* MnAu6Al (I4/mmm): DFT (r2SCAN) electronic density of states at the Fermi level N(EF) 0.28 per eV per atom
* Sc6RhZn2 (Immm): DFT (r2SCAN) electronic density of states at the Fermi level N(EF) 0.73 per eV per atom
* Ba2PtAg2 (C2/m): DFT (r2SCAN) electronic density of states at the Fermi level N(EF) 0.44 per eV per atom
* EuV2O2F8 (P-1): r2SCAN+rVV10 electronic density of states at the Fermi level N(EF) 0.67 per eV per atom
* HfMn4P2 (P42/mnm): DFT (r2SCAN) electronic density of states at the Fermi level N(EF) 0.73 per eV per atom
* Nb2NiAu (P4/mmm): DFT (r2SCAN) electronic density of states at the Fermi level N(EF) 0.66 per eV per atom
* BaNi2P4 (Immm): DFT (r2SCAN) electronic density of states at the Fermi level N(EF) 0.27 per eV per atom
* Mg3TiPd4 (P4/mmm): DFT (r2SCAN) electronic density of states at the Fermi level N(EF) 0.60 per eV per atom
* Pd4Au4In (I4/mmm): DFT (r2SCAN) electronic density of states at the Fermi level N(EF) 0.36 per eV per atom
* CaZrPd2 (P4/mmm): DFT (r2SCAN) electronic density of states at the Fermi level N(EF) 0.63 per eV per atom
* Zr5FePt2 (Pbam): DFT (r2SCAN) electronic density of states at the Fermi level N(EF) 0.96 per eV per atom
* Y4AsTe3 (I4/mmm): r2SCAN+rVV10 electronic density of states at the Fermi level N(EF) 0.41 per eV per atom
* Ba2AgAl7 (P-4m2): DFT (r2SCAN) electronic density of states at the Fermi level N(EF) 0.35 per eV per atom
* VCrP (Ima2): DFT (r2SCAN) electronic density of states at the Fermi level N(EF) 0.56 per eV per atom
* Hf3ZrSn2C2 (P3m1): DFT (r2SCAN) electronic density of states at the Fermi level N(EF) 0.37 per eV per atom
* CaPd4P3 (P4/mmm): DFT (r2SCAN) electronic density of states at the Fermi level N(EF) 0.50 per eV per atom